First-principles data

ZnS2O7 [P-1] (at 300 K) was studied in DFT-r2SCAN, where its a-axis phonon thermal conductivity κph equals 2.4 W/m-K, its lattice thermal conductivity κl in the b direction equals 2.1 W/m-K and its κL,c equals 1.6 W/m-K.
Within DFT-r2SCAN, alpha-calcium nitride (600 K) is found to have a median phonon MFP for thermal transport of 31 nm and a median τ of heat-carrying phonons of 6.8 ps.
Vac_V in beta-magnesium pyrovanadate (lattice site 2i, frac. coords [0.46, 0.15, 0.36]) was studied in r2SCAN with HSE06 band edges, where its (-/0) CTL above the VBM equals 2.31 eV and its (-/0) CTL below the CBM equals 2.01 eV.
NiPt2Cu [R-3m, No. 166] was studied in DFT-r2SCAN, where its Vzz(Pt) equals 5.30 ×10²¹ V/m² and its Pt quadrupolar asymmetry parameter ηQ equals 0.00.
Within DFT-r2SCAN, neutral V_In in In3AlN4 [Cm, No. 8] (Wyckoff 2a, (x, y, z) = (0, 0, 0), In-rich chemical potentials) is found to have a defect formation energy without geometry optimisation of 6.64 eV.
BeS [R3m] was studied in DFT-r2SCAN, where its ordinary index of refraction no (E ⊥ c) equals 2.224 and its nc equals 2.227.
Within r2SCAN with HSE06 band edges, Nb_Ti in barium pentatitanate [P2_1/c, No. 14] (4e position (0.48, 0.51, 0.73), grown under conditions most conducive to this defect) (remark: further charges may be stable) is found to have a formation energy (charge +1, Fermi level at VBM) of -3.57 eV.
189Os Mössbauer spectroscopy of CaOsF6 [R-3, No. 148] was studied in DFT-r2SCAN, where its quadrupolar coupling constant at the Os nucleus equals 31.51 mm/s, its Vzz(Os) equals 44.2 ×10²¹ V/m² and its Os quadrupolar asymmetry parameter ηQ equals 0.29.
Within DFT-r2SCAN, Pd2CuAu [P4/mmm, No. 123] is found to have a Vzz(Au) of -6.97 ×10²¹ V/m², an Au quadrupolar asymmetry parameter ηQ of 0.00, an absolute value of eQV_zz/h at the gold nucleus of 92.2 MHz and a highest ν_NQR(Au) of 46.1 MHz.
Within DFT-r2SCAN, ScIrPtIn [I-4m2, No. 119] is found to have a Vzz(Ir) of 7.65 ×10²¹ V/m² and an Ir quadrupolar asymmetry parameter ηQ of 0.00.
Within r2SCAN+rVV10, Mg2P2Se6 [C2/m] is found to have a √⟨u_a²⟩ of Mg at 298 K of 0.107 Å, an rms displacement of Mg along the b axis at 298 K of 0.107 Å, a square root of the c-axis mean-square displacement (MSD) of Mg at 298 K of 0.147 Å, a √⟨u_a²⟩ of P at 298 K of 0.087 Å, an rms displacement of P along the b axis at 298 K of 0.088 Å and a square root of the c-axis mean-square displacement (MSD) of P at 298 K of 0.108 Å.
Na2CeBiSe4 [P2/m, No. 10] was studied in DFT-HSE06, where its computed minimum direct band gap equals 2.47 eV.
Sr2AuGaN [P21/m] was studied in DFT-r2SCAN, where its Vzz(Au) equals 30.8 ×10²¹ V/m², its Au quadrupolar asymmetry parameter ηQ equals 0.34, its absolute value of eQV_zz/h at the gold nucleus equals 407 MHz and its highest ν_NQR(Au) equals 208 MHz.
AuTl2 [I4/mcm] was studied in DFT-r2SCAN, where its Vzz(Au) equals -20.7 ×10²¹ V/m², its Au quadrupolar asymmetry parameter ηQ equals 0.00, its absolute value of eQV_zz/h at the gold nucleus equals 273 MHz and its highest ν_NQR(Au) equals 137 MHz.
Within r2SCAN+rVV10, HgC4N2H4Cl2 [Imma] is found to have a Vzz(Hg) of -9.76 ×10²¹ V/m², a Hg quadrupolar asymmetry parameter ηQ of 0.83, an absolute value of eQV_zz/h at the mercury nucleus of 91.3 MHz and a highest ν_NQR(Hg) of 50.6 MHz.
C2/c CaGa4O7(20-1) on R-3m Bi2Te3(0001) was studied in r2SCAN+rVV10 with HSE06 band edges, where its VBM of the film relative to the substrate equals -1.18 eV and its CBM of the film relative to the substrate equals 3.22 eV.